Relaxed structures from a DFT study of Ag on Ti's site in TiO2 (P42/mnm)

They can include metastable forms, forms that only their symmetry keeps from distorting, and reference structures, such as a clean host or a free molecule. Many lattices were held, and may come from another functional. Learned potentials proposed many of the starting structures, and made any amorphous part.

A supercell with the defect (1 Ag, 96 O and 47 Ti atoms, charge -3), relaxed in r2SCAN:
144
Lattice="0 9.1924 8.8595 9.1924 0 -8.8595 0 9.1924 -8.8595" pbc="T T T"
O 7.792 7.788 -14.753
O 5.505 8.299 -13.302
O 8.285 10.102 -13.264
Ti 6.897 11.494 -13.279
Ti 9.187 4.591 -11.804
O 7.814 7.775 -11.821
Ti 4.603 9.199 -11.821
Ti 9.189 9.196 -11.833
O 6 10.596 -11.825
O 7.791 12.388 -11.825
O 5.567 8.336 -10.378
O 3.741 10.163 -10.379
O 8.224 14.648 -10.379
O 8.284 5.49 -10.324
Ti 6.88 6.922 -10.339
O 8.295 10.092 -10.336
Ti 6.897 11.493 -10.32
O 5.496 12.892 -10.336
O 3.309 7.905 -9.14
O 7.796 3.2 -8.863
Ti 9.188 4.591 -8.873
O 5.997 6.004 -8.872
Ti 4.582 9.178 -8.853
Ti 9.191 9.19 -8.865
O 6.008 10.603 -8.867
O 7.783 12.38 -8.866
Ti 4.593 4.595 -8.839
O 7.793 7.795 -8.847
Ti 0.004 9.194 -8.839
O 3.201 12.391 -8.848
O 5.997 15.187 -8.848
O 8.26 0.936 -7.385
Ti 6.893 2.297 -7.382
O 5.53 3.663 -7.384
O 3.802 5.391 -7.384
O 8.279 5.491 -7.384
Ag 2.3 6.896 -7.382
Ti 6.9 6.874 -7.383
O 5.481 8.28 -7.382
O 0.795 8.398 -7.383
O 3.686 10.078 -7.383
O 8.293 10.093 -7.383
Ti 2.285 11.502 -7.384
Ti 6.895 11.491 -7.382
O 5.497 12.89 -7.383
O 8.31 14.703 -7.384
Ti 6.891 16.11 -7.383
O 5.993 1.397 -5.904
O 3.189 3.196 -5.895
O 7.797 3.201 -5.904
Ti 4.594 4.595 -5.929
O 5.997 6.003 -5.894
O 7.793 7.796 -5.918
Ti 0.003 9.196 -5.929
Ti 4.579 9.176 -5.911
O 1.409 10.595 -5.895
O 6.006 10.602 -5.899
O 3.201 12.391 -5.917
O 7.783 12.38 -5.898
Ti 4.598 13.792 -5.902
O 5.997 15.187 -5.918
O 1.29 5.885 -5.624
O 3.307 7.904 -5.621
O 3.703 0.909 -4.442
O 5.505 3.689 -4.404
O 3.708 5.485 -4.419
O 8.286 5.491 -4.443
Ti 2.297 6.893 -4.447
Ti 6.878 6.924 -4.427
O 0.889 8.304 -4.419
O 5.565 8.335 -4.387
O 8.295 10.09 -4.43
O 3.739 10.162 -4.387
Ti 2.329 11.477 -4.427
Ti 6.893 11.489 -4.444
O 0.895 12.882 -4.443
O 5.494 12.891 -4.43
O 8.224 14.647 -4.388
O 3.702 14.686 -4.446
Ti 2.301 16.089 -4.418
Ti 6.91 16.059 -4.427
O 3.179 3.218 -2.962
Ti 4.6 4.593 -2.973
O 5.976 6.015 -2.962
O 1.418 10.572 -2.963
Ti -0.001 13.789 -2.964
O 1.39 15.179 -3.016
O 3.209 16.998 -3.015
O 1.388 5.985 -2.89
O 3.207 7.804 -2.889
O 7.814 7.775 -2.945
Ti 4.596 9.194 -2.942
Ti 9.19 9.196 -2.934
O 5.998 10.594 -2.942
O 3.179 12.411 -2.945
O 7.79 12.387 -2.941
Ti 4.6 13.785 -2.934
O 5.975 15.207 -2.946
Ti 2.329 2.285 -1.48
O 0.894 3.688 -1.464
O 3.702 5.492 -1.461
Ti 2.296 6.892 -1.487
Ti 6.91 6.868 -1.48
O 0.895 8.297 -1.461
O 5.505 8.299 -1.464
O 3.702 10.101 -1.464
O 8.285 10.101 -1.503
Ti 2.267 11.504 -1.48
Ti 6.892 11.488 -1.486
O 0.857 12.82 -1.52
O 5.504 12.881 -1.503
O 3.708 14.679 -1.489
Ti 2.301 16.089 -1.458
O 0.891 17.496 -1.489
O 1.291 15.079 -0.282
O 1.41 1.402 -0.012
Ti 4.599 4.601 -0.006
O 1.394 5.99 0.019
O 3.203 7.799 0.019
O 7.792 7.787 -0.012
Ti 4.596 9.193 -0.012
O 1.397 10.591 0.011
O 5.992 10.589 -0.003
O 3.188 12.388 -0.012
Ti 0.018 13.808 0.004
O 0.896 3.684 1.476
O 3.701 5.493 1.477
Ti 2.297 6.894 1.477
O 0.896 8.296 1.476
O 5.511 8.299 1.477
O 3.701 10.106 1.476
Ti 2.313 11.482 1.476
O 0.912 12.905 1.476
O 1.394 5.99 2.935
O 3.203 7.8 2.934
O 1.397 10.592 2.942
Ti 0.016 13.806 2.946
Ti -0.001 4.595 2.966
Ti 0 9.19 2.958
Ti 4.599 9.196 2.968
O 0.897 8.298 4.414
Ti 2.268 11.505 4.432
O 0.858 12.82 4.472
O 1.419 10.572 5.914
